Simulation summary

1. the reaction HCOOH* → HCO* + OH* on Mo(321) precovered with 9.0 CO per nm², 1.11 nm² cell: harmonic transition-state theory on optB88-vdW//rev-vdW-DF2 (remark: the same calculation in rev-vdW-DF2 missed its lab check on clean surfaces' barriers; the surface itself rearranges; the layer has a lower arrangement that the search missed; the barrier may be too high, as the path starts above the reactants' lowest state; the layer rearranges into a higher form than its reference, and a lower one may exist; the search may have missed a lower arrangement of the layer) log10 of the forward rate constant in s⁻¹ (200 °C) 10.1, log10 of the forward rate constant in s⁻¹ (300 °C) 10.5, log10 of the forward rate constant in s⁻¹ (400 °C) 10.8
2. clean Ir(111), surface Ir atom (bonded to H and 9 Ir; level with the adsorbate-free surface's top heavy atom; one of 2 alike) beside the adsorbed product of the step AlHMe2 → AlMe2* + H*, coverage 0.98 per nm²: r2SCAN on r2SCAN+rVV10 geometries (remark: the product may have lower forms) Bader charge of Ir (ground state) -0.04 e, Bader charge of Ir (with the core hole, counting its charge) -0.19 e
3. Mn monomer at a close-packed step on Ag(100): PBEsol (remark: the same calculation in r2SCAN+rVV10 missed its lab check on metal adatoms) adsorption energy at the step's foot, from the free atom (negative if bound) -3.002 eV
4. trisilylamine adsorbed on α-cristobalite SiO2(101) with 4.9 Si-CH3 per nm², coverage 0.61 per nm², intact: r2SCAN+rVV10 (remark: not checked against measurements) adsorption energy (negative if bound) -0.34 eV
5. Al2O3 on Al0.25Ga0.75N(0001), N vacancy (charge +3; 4.0 Å into the Al0.25Ga0.75N from the interface at the Ga face (0001) of Al0.25Ga0.75N; nearest its centre are Al at 2.4 Å, Ga at 2.4 Å and Al at 2.4 Å) in a stack: PBEsol on HSE06 geometries (remark: atoms' shifts narrowly missed their lab check; one small model of the interface; the glass has partly ordered) initial-state N 1s binding-energy shift caused by the defect (mean over 3 atoms 3.2 Å from the defect's centre, the 4th highest in value of 4 sorts there) 1.22 eV, initial-state N 1s binding-energy shift caused by the defect (one atom 3.2 Å from the defect's centre, the 3rd highest in value of 4 sorts there) 1.30 eV, initial-state N 1s binding-energy shift caused by the defect (one atom 3.2 Å from the defect's centre, the 2nd highest in value of 4 sorts there) 1.37 eV, initial-state N 1s binding-energy shift caused by the defect (one atom 3.2 Å from the defect's centre, the highest in value of 4 sorts there) 1.50 eV, initial-state Ga 2p binding-energy shift caused by the defect (one atom 3.2 Å from the defect's centre) 1.25 eV, initial-state N 1s binding-energy shift caused by the defect (one atom 3.3 Å from the defect's centre, the lower in value of 2 sorts there) 1.26 eV
6. gaseous TaF5(OH2), name: aquapentafluorotantalum: G0W0@ωB97X-D3(BJ)//ωB97X-D3(BJ) (remark: not checked against measurements) binding energy of occupied level 7 (counted from the highest, with levels of like energy grouped) 16.9 eV, binding energy of occupied level 8 (counted from the highest, with levels of like energy grouped) 17.4 eV, binding energy of occupied level 9 (counted from the highest, with levels of like energy grouped) 18.7 eV, binding energy of occupied level 10 (counted from the highest, with levels of like energy grouped) 21.8 eV, binding energy of occupied level 11 (counted from the highest, with levels of like energy grouped) 35.2 eV, binding energy of occupied level 12 (counted from the highest, with levels of like energy grouped) 35.9 eV
7. 4H-SiC [P63mc], interstitial Au, 4H polytype, charge +1, on the Si site with 4 C at 1.89 to 1.90 Å: r2SCAN Bader charge of Si (one atom 3.9 Å from the defect's centre) 2.75 e, Bader charge of Si (mean over 2 atoms 4.7 Å from the defect's centre) 2.70 e
8. gas-phase dissociation La(NMe2)2(OH)⁻ → La(NMe2)(OH)⁻ + NMe2: ωB97M-V//ωB97X-D3(BJ) (remark: not checked against measurements) dissociation energy at 0 K 3.04 eV
9. reaction AlCpI2* → AlCpI* + I* on Al/Rh-terminated RhAl(110): RPBE//rev-vdW-DF2 energy of the transition state relative to the gas-phase reactant -0.85 eV
10. Rh [Fm-3m], cleavage through a sheet of Os on Rh sites in the (111) plane, 4.0 Os per nm² or 1 per 4 primitive cells of the plane, neutral cell, cut between atomic planes 2.19 Å apart, with Os in the crystal before cleaving: r2SCAN (remark: r2SCAN probably overstates the clean faces' magnetism) Bader charge of Os 0.16 e, shortest Os-Rh distance 2.671 Å, expansion normal to the sheet 0.04 Å
11. niobium nitride [#187], chlorine trapped by the nitrogen vacancy, Cl next to 6 Nb and 8 N: r2SCAN vibrational energy ħω of Cl in the fixed host (lowest of three modes) 52 meV, vibrational energy ħω of Cl in the fixed host (middle of three modes) 52 meV, vibrational energy ħω of Cl in the fixed host (highest of three modes) 54 meV
12. Nb adatom on a free-standing 1T-TiS₂ monolayer containing a single top-layer S vacancy: r2SCAN+rVV10 (remark: this method missed its lab check; a lower state that displaces an atom of the sheet isn't counted; a site away from the opening is lower) binding energy (at its deepest site, against the free atom, positive if bound) 5.50 eV, energy relative to bulk Nb (at its deepest site) 1.26 eV, energy relative to an adatom on the pristine sheet (at its deepest site) 0.10 eV
13. cleavage of the In–O bond by H₂O₂ (O–O bond retained) in water for the In(OH)F(H₂O)-OIn(OH)₂(H₂O) cluster model of In₂O₃, 3 further explicit waters, etchant at 1 mol/L, a path on which the metal first binds the new group: B3LYP-D4/C-PCM (remark: this method missed its lab check; the metal has fewer neighbors than in many solids, so may react far more easily than its film; the metal may hold too few waters; ωB97M-V's barriers on metals are below measured ones; forms with a further bridge, which can be much lower, were left out) Gibbs energy rise at 25 °C (between the two points that set ωB97M-V's barrier) 40.7 kJ/mol
14. amorphous In-Ga-Zn oxide (In:Ga:Zn = 2:1:3), In atom (bonded to 5 O and 1 H; to 6 O without the defect; 2.04 Å from the defect) at an O vacancy holding one H (charge +1; as H on metal; the missing O was bonded to 4 In; nearest metals In at 2.1 Å, In at 2.2 Å, In at 2.4 Å, In at 2.7 Å and Zn at 3.0 Å): r2SCAN (remark: such values missed their lab check, which had only other elements; a learned potential made the glass) quadrupole coupling C_Q of ¹¹⁵In -232 MHz, field-gradient asymmetry η 0.74
15. short-circuited Mo(110)/wurtzite Al₀.₆₇Sc₀.₃₃N(0001)/Mo(110) capacitor, 8 cation planes thick, ordered alloy with zigzag chains of the rarer cation, bcc Mo strained to fit the film, abrupt single-domain model, with 1/3 N added for each outermost cation at its top interface, polarized toward the top interface: TASK on r2SCAN+rVV10 geometries (remark: the same calculation in HSE06 missed its lab check) electron barrier (interface that the polarization points away from) 1.38 eV, electron barrier (interface that the polarization points toward) 1.94 eV, hole barrier (interface that the polarization points away from) 2.62 eV, hole barrier (interface that the polarization points toward) 2.05 eV
16. triniobium aluminide [#223], isolated 1.5 nm thick (100) slab, 11 atomic layers, both faces Al/Nb-terminated: PBEsol on rescaled r2SCAN geometries (remark: not checked against measurements) excess energy over the bulk crystal (0 K, surplus atoms referred to Al metal) 0.300 eV/atom, excess energy per nominal surface area (0 K, surplus atoms referred to Al metal) 2.08 J/m²
17. indium gallium zinc oxide [#160], Ag_Ga, ordered model, neutral, 1e20 defects/cm³: r2SCAN + T-matrix and Boltzmann transport (remark: this method missed its lab check; the real, disordered material conducts heat much less well) lattice thermal conductivity at 300 K (perpendicular to c) 20.9 W/(m K), lattice thermal conductivity at 300 K (along c) 15.3 W/(m K)
18. fluorinated beta-phase Ga₂O₃(010) carrying 2.9 on-top F and 8.7 bridging F per nm², etch step *GaF2 + HCl(g) → *GaF2-Cl + H (on 1 O) (HCl splitting its H-Cl bond), at a site with one Ga that starts bonded to F at 1.75, F at 1.99, O at 1.87, O at 1.87 and O at 2.05 Å, 1.37 nm² cell: RPBE//r2SCAN+rVV10 (remark: not checked against measurements; the surface is metastable, as it has a lower form) adsorption energy before reaction (negative if bound) -0.01 eV, reaction energy (from the separated reactants to the product) 0.07 eV
19. the transition state in the aqueous cleavage of the Ti-N bond of Ti(NH2)3-NHTi(NH2)3 (a cluster model of a nitrogen-rich nitride of Ti) by OH⁻, 3 further explicit waters, etchant at 1 mol/L, hydrolysis; at this point: Ti-N breaks: ωB97M-V/SMD//B3LYP-D4 Ti-N Wiberg bond order (bond to the leaving group) 0.07
20. a-InGaZnO (In:Ga:Zn = 4:1:1), O atom (neighbours Zn at 1.93 Å (which has 4 O), In at 2.11 Å (6 O), In at 2.15 Å (5 O), In at 2.53 Å (4 O); 3.1 Å from the defect) at an O vacancy (charge 0; the missing O was bonded to 4 In; nearest metals In at 1.8 Å, In at 2.1 Å, In at 2.2 Å, In at 2.8 Å and In at 3.5 Å): r2SCAN with a full core hole (remark: such values missed their lab check; a learned potential made the glass; includes a lasting rearrangement of the glass) shift of the onset of the O K-edge absorption (relative to the same atom without the defect) -0.80 eV, shift of the centroid of the O K-edge absorption (relative to the same atom without the defect) -0.14 eV
21. OH/(2×2)-O/Pt(111) with a quarter monolayer of fcc-site O, coverage 0.94 per nm², intact: rev-vdW-DF2 shortest bond from adsorbate O to surface Pt 1.99 Å
22. zinc blende GaN with Be on 8.33% of the cation sites and Ge on 8.33% of the cation sites, stress-free, one quasi-random Ga40Be4Ge4N48 cell: HSE06 on r2SCAN+rVV10 geometries (remark: this method missed its lab check) calculated band gap (counting any defect levels) 3.11 eV
23. carbon [#227], Au_C, net spin 3 μB at charge 0 and 2 μB at charge -1: DD-r2SCAN transition level above valence band (0/-1) 3.66 eV, transition level below conduction band (0/-1) 1.92 eV
24. bare wurtzite ZnO(10-10), reaction SiH2Cl2 → SiH2Cl* + Cl* (dissociative adsorption), 1.34 nm² cell: RPBE//r2SCAN+rVV10 (remark: not checked against measurements; the path is probably at a poor site) reaction energy (from the separated reactants to the product) -1.32 eV
25. NF₃ on an unpassivated rutile SnO₂(110) surface, coverage 0.78 per nm², intact: r2SCAN+rVV10 (remark: at best metastable, as a reacted form is lower in r2SCAN+rVV10) net Bader charge on the adsorbate 0.04 e, vacuum level shift on adsorption -0.29 eV
26. short-circuited Au/PbZr₀.₅Ti₀.₅O₃/Au heterostructure (tetragonal P4mm film, all layers (001)-oriented), 16 cation planes thick, ending in (Zr,Ti)O2 below and PbO above, ordered alloy, fcc Au strained to fit the film, abrupt single-domain model, at the top electrode: PBEsol on r2SCAN+rVV10 geometries (remark: the same calculation in r2SCAN+rVV10 missed its lab check; sensitive to the k-mesh; includes any change in the interface's bonding) change in the electron barrier on polarization switching (pointing away from the electrode minus toward it) 1.33 eV
27. monoclinic zirconia, Y_Zr-Ge_Zr associate, charge 0, spin 1/2, about C1 symmetry, nucleus: O with 1 Ge at 1.87 Å, 1 Zr at 2.19 Å and 1 Y at 2.59 Å, 2.2 Å from the atom with the most spin: HSE06 (remark: a lower, rearranged state exists) principal ¹⁷O hyperfine value (smallest in size) 17.1 MHz, principal ¹⁷O hyperfine value (middle in size) 18.4 MHz, principal ¹⁷O hyperfine value (largest in size) -196 MHz, core-polarization part of the isotropic ¹⁷O hyperfine coupling 61.6 MHz
28. rutile GeO2 [P42/mnm], Rh on Ge's site, charge 0, spin 1/2, about D2h symmetry, nucleus: Ge with 6 O at 1.86 to 1.92 Å, 2.9 Å from the atom with the most spin, mean of 2 alike: HSE06 (remark: the isotropic part lacks core polarization) isotropic ⁷³Ge hyperfine coupling a 1.97 MHz, axial ⁷³Ge hyperfine coupling b (A∥ = a + 2b) -0.07 MHz
29. HfSiO4 [I41/amd], Sb on Hf's site, net spin 1 μB at charge 0 and 0 μB at charge -1: HISS (remark: one charge is never the lowest (negative U); such values missed their lab check) emission width at 0 K (electron capture at charge 0) 0.69 eV, emission width at 0 K (hole capture at charge -1) 0.62 eV
30. rhombohedral perovskite lanthanum aluminate, V_Al-Si_Al associate, charge -2, atom: Si with 6 O at 1.71 to 1.84 Å, part of the defect: HSE06 ΔSCF on r2SCAN geometries (remark: such values missed their lab check; the frozen core may make Si's shifts 10 to 20% too large) core-level Si 2p binding-energy shift (relative to Si on Al's site at charge +1) -0.55 eV
31. Co atom dissolved interstitially in amorphous LaAlO₃, charge -1, mean over cells' lowest sites: r2SCAN (remark: a learned potential made the glass) Bader charge of Co -0.32 e, net spin moment 0.0 μB
32. dissociation of adsorbed Ta(NH₂)(HF)F₄ to adsorbed Ta(NH₂)F₄ and HF on N-terminated ε-TaN(101̄1): rev-vdW-DF2 (remark: this method missed its lab check; freeing the products takes more than this barrier; no saddle was found on the path; a reactant or product has no intact minimum) energy of the proposed path's top above the adsorbed reactant 0.01 eV